[r2SCAN ΔSCF on r2SCAN+rVV10 geometries] bare Ir(111), surface Ir atom (bonded to 9 Ir, and to C of the adsorbate; 0.1 Å above the adsorbate-free surface's top heavy atom) beside intact adsorbed CF3, coverage 0.98 per nm² (remark: its lab check passed, but had no case like this): iridium 4f7/2 electron binding energy below the Fermi level after calibration against a single experimental peak = 60.59 eV, Ir 4f7/2 binding energy shift relative to the substrate peak = -0.22 eV, initial-state component of the Ir 4f7/2 binding energy shift with respect to the substrate line = -0.44 eV, relaxation contribution to the Ir 4f7/2 chemical shift with respect to the substrate peak = 0.22 eV